Within r2SCAN meta-GGA, HfTaC2 (R-3m) is found to have a lattice constant a of 3.208 Å and a lattice constant c of 15.78 Å.
Within r2SCAN meta-GGA, In substituting for Zn (site 1 of 3) in HgZn2O3 (Fdd2) (1 in 8) is found to have a lattice constant a of 6.848 Å, a lattice constant b of 20.60 Å, a lattice constant c of 9.420 Å, a mean distance from the doped site to its 4 nearest neighbours of 2.090 Å and a change in volume per atom of 3.059 %.
Within HSE06 hybrid DFT, B2 K2 Se7 (P-1) is found to have a lattice constant a of 7.236 Å, a lattice constant b of 8.714 Å and a lattice constant c of 11.28 Å.
A substitutional Hf impurity at the Ti site (site 2 of 4) in Ti-Cu-Al compound Ti4Cu3Al (P4mm) (substitution level 1/16) was studied in r2SCAN meta-GGA, where its lattice constant a equals 3.007 Å, its lattice constant c equals 13.15 Å, its mean distance from the doped site to its 14 nearest neighbours equals 2.943 Å and its change in volume per atom equals 1.089 %.
A substitutional Ta impurity at the Nb site (site 2 of 2) in a sheet of niobium molybdenum selenide Nb2Mo3Se10 (substitution level 1/4) was studied in DFT (PBEsol), where its lattice constant a equals 3.331 Å, its lattice constant b equals 14.51 Å, its height between the outermost atoms equals 3.404 Å, its mean distance from the doped site to its 6 nearest neighbours equals 2.567 Å and its change in area per atom equals 0.010 %.
Within r2SCAN meta-GGA, the Ni-Au-Ga compound Ni2AuGa (P4/mmm) is found to have a lattice constant a of 3.804 Å and a lattice constant c of 3.573 Å.
A substitutional Ni impurity at the Ir site in Ta-Ir-Co compound TaIrCo6 (P4/mmm) (substitution level 1/4) was studied in r2SCAN meta-GGA, where its lattice constant a equals 3.599 Å, its lattice constant c equals 7.294 Å, its mean distance from the doped site to its 12 nearest neighbours equals 2.476 Å and its change in volume per atom equals -1.271 %.
the Ba-Pt-Al compound BaPtAl6 (P4/mmm) was studied in r2SCAN meta-GGA, where its lattice constant a equals 4.402 Å and its lattice constant c equals 8.516 Å.
Within r2SCAN meta-GGA, a substitutional Cr impurity at the Bi site (6-fold site) in bismuth dioxide (BiO2) (P-1) (substitution level 1/12) is found to have a lattice constant a of 5.133 Å, a lattice constant b of 5.588 Å, a lattice constant c of 6.591 Å, a mean distance from the doped site to its 6 nearest neighbours of 1.914 Å and a change in volume per atom of -2.111 %.
Within r2SCAN meta-GGA, a substitutional C impurity at the N site in antiperovskite Co3CuN (substitution level 1/8) is found to have a lattice constant a of 3.727 Å, a mean distance from the doped site to its 6 nearest neighbours of 1.861 Å and a change in volume per atom of 0.179 %.
A substitutional Ca impurity at the Ba site in barium lanthanum ruthenium oxide Ba2LaRuO6 (R-3) (substitution level 1/6) was studied in r2SCAN meta-GGA (remark: not the ground state), where its lattice constant a equals 6.059 Å, its lattice constant c equals 14.53 Å and its change in volume per atom equals -1.869 %.
the francium silver sulfide FrAgS (Cmcm) was studied in r2SCAN meta-GGA, where its lattice constant a equals 7.253 Å, its lattice constant b equals 9.057 Å, its lattice constant c equals 6.529 Å, its density equals 5.621 g/cm³, its mean distance to the nearest neighbour equals 2.792 Å and its shortest distance between two atoms equals 2.366 Å.
the potassium palladium sulfide K2PdS2 (Immm) was studied in r2SCAN meta-GGA, where its lattice constant a equals 3.615 Å, its lattice constant b equals 7.143 Å, its lattice constant c equals 9.364 Å, its density equals 3.417 g/cm³, its mean distance to the nearest neighbour equals 2.729 Å and its shortest distance between two atoms equals 2.382 Å.
Within r2SCAN meta-GGA, a substitutional W impurity at the Ti site (site 2 of 2) in titanium tin carbide Ti3SnC (C2/m) (substitution level 1/18) is found to have a lattice constant a of 8.402 Å, a lattice constant b of 8.316 Å, a lattice constant c of 4.332 Å, a mean distance from the doped site to its 2 nearest neighbours of 2.125 Å and a change in volume per atom of -0.078 %.
Within r2SCAN meta-GGA, a substitutional Sb impurity at the Te site in Hg3 S1 Te2 (C2) (substitution level 1/8) is found to have a lattice constant a of 7.819 Å, a lattice constant b of 4.586 Å, a lattice constant c of 10.13 Å, a mean distance from the doped site to its 2 nearest neighbours of 2.691 Å and a change in volume per atom of -1.942 %.
the Ag-Cu compound Ag5Cu4 (R3) was studied in r2SCAN meta-GGA, where its lattice constant a equals 4.817 Å and its lattice constant c equals 19.94 Å.
A substitutional Ge impurity at the In site in Mg-Au-In compound Mg2AuIn (P4/mmm) (substitution level 1/8) was studied in r2SCAN meta-GGA (remark: doubtful: the k-mesh, or the interpolation on it, may be too coarse), where its lattice constant a equals 3.348 Å and its lattice constant c equals 7.044 Å.
Within r2SCAN meta-GGA, MgCrGaS4 (Imma) is found to have a lattice constant a of 7.220 Å, a lattice constant b of 7.232 Å and a lattice constant c of 10.28 Å.
Within r2SCAN meta-GGA, a substitutional Se impurity at the Ni site in barium nickel oxide Ba3NiO4 (R-3c) (substitution level 1/4) is found to have a lattice constant a of 7.883 Å, a lattice constant c of 16.63 Å, a mean distance from the doped site to its 3 nearest neighbours of 1.992 Å and a change in volume per atom of 1.162 %.
Within r2SCAN+rVV10, a substitutional Na impurity at the Ta site (site 1 of 2) in 6R-tantalum diselenide (substitution level 1/8) is found to have a lattice constant a of 3.523 Å, a lattice constant c of 37.83 Å, a mean distance from the doped site to its 6 nearest neighbours of 2.674 Å and a change in volume per atom of 2.676 %.
Within r2SCAN meta-GGA, the Mg-Hf-In compound MgHf2In3 (P4/mmm) is found to have a lattice constant a of 3.126 Å and a lattice constant c of 13.26 Å.
A substitutional Pt impurity at the Si site in C40 molybdenum disilicide (substitution level 1/18) was studied in r2SCAN meta-GGA, where its lattice constant a equals 4.649 Å, its lattice constant c equals 6.512 Å, its mean distance from the doped site to its 10 nearest neighbours equals 2.635 Å and its change in volume per atom equals 1.791 %.
Within HSE06 hybrid DFT, a substitutional Zn impurity at the Mg site (site 1 of 2) in Ge3 In2 Mg3 N8 (P-4) (substitution level 1/6) is found to have a lattice constant a of 4.711 Å, a lattice constant c of 9.067 Å, a mean distance from the doped site to its 4 nearest neighbours of 2.091 Å and a change in volume per atom of -0.336 %.
Within DFT (PBEsol), ZrAuGe2 (P4/nmm) is found to have a lattice constant a of 3.897 Å, a lattice constant c of 9.304 Å, a density of 10.19 g/cm³, a mean distance to the nearest neighbour of 2.766 Å and a shortest distance between two atoms of 2.748 Å.